## Co2Fe3Sb(PO4)6 (P1)
r²SCAN+U shifted to the HSE06 gap results
refractive index for 589 nm light polarised at an angle of 58° to the a-axis: 1.79
real part of the refractive index at 589 nm with the electric field 55° off the b axis: 1.80
refractive index at 589 nm at 35° to the c axis: 1.80

## LiCaBi (P-62m)
r²SCAN+rVV10 shifted to the HSE06 gap results
RI at 589 nm (polarization ⊥ c): 4.41
RI at 589 nm (along c): 3.96

## C18H11F (P21)
r²SCAN+rVV10 shifted to the HSE06 gap results
refractive index for 589 nm light polarised at an angle of 17° to the a-axis: 1.68
index of refraction along b at a wavelength of 589 nm: 2.18
refractive index at 589 nm at 26° to the c axis: 3.43

## Ag2GeF7 (C2/c)
r²SCAN shifted to the HSE06 gap results
index of refraction at 589 nm approximately perpendicular to the bc-plane: 1.48
index of refraction along b at a wavelength of 589 nm: 1.49
refractive index at 589 nm at 7° to the c axis: 1.93

## Cs4Li2BiSb (P-6m2)
r²SCAN shifted to the HSE06 gap + SOC results
RI at 589 nm (polarization ⊥ c): 2.70
RI at 589 nm (along c): 3.01

## POF (Pna21)
r²SCAN+rVV10 shifted to the HSE06 gap results
RI at 589 nm (along a): 1.66
index of refraction along b at a wavelength of 589 nm: 1.59
RI at 589 nm (along c): 1.72

## NaGdSe2 (R-3m)
r²SCAN+rVV10 shifted to the HSE06 gap results
RI at 589 nm (polarization ⊥ c): 2.64
RI at 589 nm (along c): 2.44

## C17H14O3S2 (P-1)
r²SCAN+rVV10 shifted to the HSE06 gap results
refractive index at 589 nm at 37° to the c axis: 1.71
real part of the refractive index at 589 nm with the electric field 49° off the b axis: 2.07
refractive index for 589 nm light polarised at an angle of 39° to the a-axis: 2.13